Simulation summary

When Ca₇Cd₂₅Al₁₆As₁₆S₃₂ [R3m, no. 160] is calculated with r2SCAN+rVV10, the K_0 is 65 GPa.
We ran r2SCAN on tricalcium dinitride [C2/m, no. 12] and found that its K_0 is 75 GPa.